{"compound": "Cd3STe2", "space_group": "Imm2, No. 44", "method": "SOGGA", "calculated E_gap [eV]": 0.5}
{"compound": "La2FeIr4Ga3", "space_group": "P-4m2, No. 115", "method": "DFT-PBEsol", "remark": "not the ground state", "V/N [A^3/atom]": 18}
{"compound": "Mn2CuNiSe4", "space_group": "P-42m, No. 111", "method": "mBEEF", "remark": "doubtful", "magnetic moment [μB/atom]": 0.9}
{"compound": "cubic triniobium tin", "method": "optB86b-vdW", "near-Fermi-level density of states (DOS, window half-width ≈ 0.2 eV) [states/eV per atom]": 1.520}